Simulation summary

Ca<sub>2</sub>Ge (Fm-3m), calcium self-interstitial, in the growth that favours it most; r²SCAN with HSE06 band edges (remark: further charges may be stable); formation energy with Fermi level at valence band top (charge +2) -1.23 eV; formation energy with Fermi level at valence band top (charge +1) -0.30 eV; formation energy with Fermi level at valence band top (charge 0) 0.71 eV
Al<sub>2</sub>Cu<sub>2</sub>SSe<sub>3</sub> (C2), sulfur antisite on the selenium site, site 4c at 0.25 0.73 0.75, in the growth that favours it most; r²SCAN with HSE06 band edges; formation energy with Fermi level at valence band top (charge 0) 0.06 eV; formation energy with Fermi level at valence band top (charge -1) 3.06 eV; formation energy with Fermi level at valence band top (charge -2) 5.43 eV
I<sub>3</sub>NaO<sub>8</sub> (P-4), nitrogen at the oxygen position, site 4h at 0.09 0.73 0.14, in equilibrium with the phases into which the crystal would decompose; r²SCAN with HSE06 band edges (remark: further charges may be stable); formation energy with Fermi level at valence band top (charge +3) -0.56 eV; formation energy with Fermi level at valence band top (charge +2) 1.12 eV; formation energy with Fermi level at valence band top (charge +1) 3.74 eV; formation energy with Fermi level at valence band top (charge -1) 6.97 eV
CdO<sub>6</sub>Rb<sub>2</sub>Se<sub>2</sub> (R-3m), chlorine at the oxygen position, in the growth that favours it most; r²SCAN with HSE06 band edges; formation energy with Fermi level at valence band top (charge +1) -0.27 eV; formation energy with Fermi level at valence band top (charge 0) 2.20 eV; formation energy with Fermi level at valence band top (charge -1) 5.84 eV
LaPS (Pnma), chlorine at the sulfur position, site 4c at 0.01 0.25 0.31, in the growth that favours it most; r²SCAN with HSE06 band edges (remark: further charges may be stable); formation energy with Fermi level at valence band top (charge +1) -0.72 eV
α-FSY, zirconium at the yttrium position, in the growth that favours it most; r²SCAN with HSE06 band edges (remark: further charges may be stable); formation energy with Fermi level at valence band top (charge +1) -1.17 eV; formation energy with Fermi level at valence band top (charge 0) 1.00 eV
BeGeP2 (I-42d), Be on Ge's site, in the growth that favours it most; r²SCAN with HSE06 band edges (remark: further charges may be stable); formation energy with Fermi level at valence band top (charge -1) 2.20 eV; formation energy with Fermi level at valence band top (charge -2) 2.46 eV
anorthite (Al<sub>2</sub>CaO<sub>8</sub>Si<sub>2</sub>) (P-1), magnesium at the aluminum position, site 2i at 0.02 0.78 0.56, in the growth that favours it most; r²SCAN with HSE06 band edges (remark: further charges may be stable); formation energy with Fermi level at valence band top (charge 0) 1.94 eV; formation energy with Fermi level at valence band top (charge -1) 4.05 eV